Computed values

According to collision-limit rate theory on ωB97M-V//ωB97X-D3(BJ), the ligand-exchange pathway from ZrH<sub>3</sub>Cl + AlH<sub>3</sub> to ZrH<sub>4</sub> + AlH<sub>2</sub>Cl in the gas phase (remark: not checked against measurements; no saddle was found, and the real rate may be far lower; the pair may be trapped as a complex) has a base-10 logarithm of an upper bound on the probability of reaction per collision (100 °C, high-pressure limit) of -8.4, a base-10 logarithm of an upper bound on the probability of reaction per collision (200 °C, high-pressure limit) of -6.7, a base-10 logarithm of an upper bound on the probability of reaction per collision (300 °C, high-pressure limit) of -5.5 and a base-10 logarithm of an upper bound on the probability of reaction per collision (400 °C, high-pressure limit) of -4.7.

At the collision-limit rate theory on ωB97M-V//ωB97X-D3(BJ) level, the ligand-exchange pathway from MoH<sub>2</sub>Cl<sub>3</sub> + BH<sub>3</sub> to MoH<sub>3</sub>Cl<sub>2</sub> + BH<sub>2</sub>Cl in the gas phase (remark: not checked against measurements; no saddle was found, and the real rate may be far lower; the pair may lose H2 instead) shows a base-10 logarithm of an upper bound on the probability of reaction per collision (100 °C, high-pressure limit) of -0.2, a base-10 logarithm of an upper bound on the probability of reaction per collision (200 °C, high-pressure limit) of -0.2, a base-10 logarithm of an upper bound on the probability of reaction per collision (300 °C, high-pressure limit) of -0.2 and a base-10 logarithm of an upper bound on the probability of reaction per collision (400 °C, high-pressure limit) of -0.2.

At the collision-limit rate theory on ωB97M-V//ωB97X-D3(BJ) level, the gas-phase protolysis Sc(OH)Br2 + H2O → Sc(OH)2Br + HBr (remark: this method missed its lab check on rates; no saddle was found, and the real rate may be far lower; the pair may be trapped as a complex) shows a base-10 logarithm of an upper bound on the probability of reaction per collision (100 °C, high-pressure limit) of -4.7, a base-10 logarithm of an upper bound on the probability of reaction per collision (200 °C, high-pressure limit) of -3.7, a base-10 logarithm of an upper bound on the probability of reaction per collision (300 °C, high-pressure limit) of -3.0 and a base-10 logarithm of an upper bound on the probability of reaction per collision (400 °C, high-pressure limit) of -2.5.

At the collision-limit rate theory on ωB97M-V//ωB97X-D3(BJ) level, the gas-phase reaction Sc(NH<sub>2</sub>)Cl<sub>2</sub> + NH<sub>3</sub> → Sc(NH<sub>2</sub>)<sub>2</sub>Cl + HCl (remark: this method missed its lab check on rates; no saddle was found, and the real rate may be far lower; the pair may be trapped as a complex) shows a base-10 logarithm of an upper bound on the probability of reaction per collision (100 °C, high-pressure limit) of -14.9, a base-10 logarithm of an upper bound on the probability of reaction per collision (200 °C, high-pressure limit) of -11.7, a base-10 logarithm of an upper bound on the probability of reaction per collision (300 °C, high-pressure limit) of -9.6 and a base-10 logarithm of an upper bound on the probability of reaction per collision (400 °C, high-pressure limit) of -8.1.